Formula  Symmetry  Case  Theory  Remark  Result
monoclinic HfO$_{2}$  -  tantalum–hydrogen defect pair (Ta$_{Hf}$–H$_{i}$), charge +1, spin 1/2, about C1 symmetry, nucleus: O with 1 H at 1.91 Å, 1 Ta at 2.06 Å and 2 Hf at 2.08 to 2.14 Å, 2.06 Å from the atom with the most spin  r2SCAN on HSE06 geometries  this charge is never the stable one; in a test radical the isotropic part was over 25% off the all-electron value  isotropic ¹⁷O hyperfine constant A$_{iso}$ -0.68 MHz; ¹⁷O dipolar hyperfine coupling T (A∥ = a$_{iso}$ + 2T) -3.51 MHz
monoclinic ZrO$_{2}$  #14  chlorine–fluorine defect pair (Cl$_{O}$–F$_{i}$), charge +1, spin 1/2, on the O site with 3 Zr at a mean 2.09 Å, about C1 symmetry, nucleus: O with 3 Zr at 2.18 to 2.37 Å and 1 Cl at 2.21 Å, with the most spin  DD-PBE0 on HSE06 geometries  this charge is never the stable one  isotropic ¹⁷O hyperfine constant A$_{iso}$ -49.5 MHz; ¹⁷O dipolar hyperfine coupling T (A∥ = a$_{iso}$ + 2T) -105 MHz; ¹⁷O nuclear quadrupole coupling e²Qq/h -10.0 MHz; ∫(ρ↑ − ρ↓) dV over the atom's Voronoi cell 0.650 electrons
corundum (Al$_{2}$O$_{3}$)  -  zinc–copper defect pair (Zn$_{Al}$–Cu$_{i}$), charge +1, spin 1/2, about C1 symmetry, nucleus: O with 4 Al at 1.91 to 2.10 Å and 1 Cu at 1.97 Å, 1.97 Å from the atom with the most spin  PBEsol on HSE06 geometries  -  isotropic ¹⁷O hyperfine constant A$_{iso}$ -25.9 MHz; ¹⁷O dipolar hyperfine coupling T (A∥ = a$_{iso}$ + 2T) -15.4 MHz; ¹⁷O nuclear quadrupole coupling e²Qq/h 2.08 MHz; ∫(ρ↑ − ρ↓) dV over the atom's Voronoi cell 0.087 electrons
rutile GeO$_{2}$  -  aluminum–nitrogen defect pair (AlGe–NO), charge +1, spin 1/2, about C1 symmetry, nucleus: O with 3 Ge at 1.85 to 1.92 Å, 2.5 Å from the atom with the most spin  r2SCAN on HSE06 geometries  this charge is never the stable one; in a test radical the isotropic part was over 25% off the all-electron value  isotropic ¹⁷O hyperfine constant A$_{iso}$ -5.61 MHz; ¹⁷O dipolar hyperfine coupling T (A∥ = a$_{iso}$ + 2T) -3.76 MHz
monoclinic Ga$_{2}$O$_{3}$  -  silver-for-gallium substitution (AgGa), charge +1, spin 1/2, on the Ga site with 6 O at a mean 2.00 Å, about C1 symmetry, nucleus: O with 3 Ga at 1.87 to 2.04 Å and 1 Ag at 2.22 Å, 4.36 Å from the atom with the most spin  DD-PBE0 on HSE06 geometries  -  isotropic ¹⁷O hyperfine constant A$_{iso}$ -50.6 MHz; ¹⁷O dipolar hyperfine coupling T (A∥ = a$_{iso}$ + 2T) -28.6 MHz; ¹⁷O nuclear quadrupole coupling e²Qq/h -1.91 MHz; ∫(ρ↑ − ρ↓) dV over the atom's Voronoi cell 0.167 electrons
HfZrO$_{4}$ (hafnium zirconium oxide)  #7  aluminum–tantalum defect pair (AlZr–TaHf), polar orthorhombic phase, Hf and Zr in alternate (001) planes, charge +1, spin 1/2, about C1 symmetry, nucleus: O with 1 Al at 1.96 Å, 1 Hf at 2.32 Å and 1 Zr at 2.48 Å, with the most spin  PBEsol on HSE06 geometries  a lower, rearranged state exists  isotropic ¹⁷O hyperfine constant A$_{iso}$ -27.5 MHz; ¹⁷O dipolar hyperfine coupling T (A∥ = a$_{iso}$ + 2T) -92.7 MHz; ¹⁷O nuclear quadrupole coupling e²Qq/h -9.10 MHz; ∫(ρ↑ − ρ↓) dV over the atom's Voronoi cell 0.621 electrons
quartz (SiO$_{2}$)  #154  gallium–tin defect pair (GaSi–SnSi), charge 0, spin 1/2, about C1 symmetry, nucleus: O with 1 Ga at 1.98 Å and 1 Sn at 2.00 Å, with the most spin  r2SCAN on HSE06 geometries  in a test radical the isotropic part was over 25% off the all-electron value  isotropic ¹⁷O hyperfine constant A$_{iso}$ -84.6 MHz; ¹⁷O dipolar hyperfine coupling T (A∥ = a$_{iso}$ + 2T) -117 MHz
HfSiO$_{4}$  #141  yttrium–vacancy defect pair (YHf–VO), charge 0, spin 1/2, about Cs symmetry, nucleus: O with 1 Si at 1.62 Å and 2 Hf at 2.22 to 2.24 Å, 1.62 Å from the atom with the most spin  PBEsol on HSE06 geometries  this charge is never the stable one  isotropic ¹⁷O hyperfine constant A$_{iso}$ -51.8 MHz; ¹⁷O dipolar hyperfine coupling T (A∥ = a$_{iso}$ + 2T) -13.6 MHz; ¹⁷O nuclear quadrupole coupling e²Qq/h 3.39 MHz; ∫(ρ↑ − ρ↓) dV over the atom's Voronoi cell 0.088 electrons